DFT results

compound, space group, system, theory, remark, result, experiment
PdAg2ZnAl4, "Amm2, #38", "(010) slab, 4.5 Å film", PBEsol, -, work function Φ 4.44 eV, -
Co, -, "film with its surfaces parallel to the (0001) planes, about 12 Å thick", PBE, -, cell parameter a 2.497 Å; average nearest-neighbor distance ⟨d_NN⟩ 2.430 Å; distance between the outermost atomic planes 9.974 Å, -
NbAs, "I41md, #109", "(110) slab, 3.6 Å film", PBEsol, -, average nearest-neighbor distance ⟨d_NN⟩ 2.541 Å; distance between the top and bottom atomic planes of the slab 3.008 Å; smallest interatomic separation 2.524 Å, -
Mn2FeSn, "Ama2, #40", "(100) slab, 6.3 Å film", LDA, doubtful: it includes the strain energy of another functional's geometry, surface energy per unit area 2.36 J/m2, -
ordered Ta1.5Nb0.5O5, "Pm, #6", "neutral missing O atom (VO) (site 8 of 10), 28-atom cell, from the pure elements", PBEsol, -, formation energy E_f 6.17 eV, -
TaW, -, "film with its surfaces parallel to the (100) planes, about 8 Å thick, with Ti for the outermost Ta", PBE, -, density of states within about 0.2 eV of the Fermi energy 1.273 states/eV per atom, -
anatase-type SnO2, I41/amd, "(110) surface, 5.7 Å film", PBEsol, -, electron affinity (EA) 5.25 eV, SnO2 (P42/mnm): electron affinity = 4.8 eV
NbSe2, -, sheet, PBEsol, doubtful, density of states within about 0.4 eV of the Fermi energy 0.708 states/eV per atom, -
InGaAlN3, "Cm, #8", -, PET-MAD-S 1.6 (machine-learned potential), -, Voigt–Reuss–Hill shear modulus 92.48 GPa; Young's modulus (Voigt–Reuss–Hill average) 236.7 GPa, -
Ga2AlN3, Imm2, -, revPBE, doubtful: it includes the strain energy of another functional's geometry, formation energy -0.56 eV atom⁻¹, -
Zn2SnGeO6, R3, "neutral Zn vacancy (site 2 of 2), 40-atom cell", PBEsol, -, mean radial shift ⟨Δr⟩ of the defect's first neighbours (negative if inward) 0.113 Å; maximum host-atom displacement 0.192 Å, -
NdAlO3 perovskite, "R-3c, #167", -, PBEsol, -, formation energy -3.37 eV atom⁻¹, "formation enthalpy = -1794.1 kJ/mol (perovskite, 298 K)"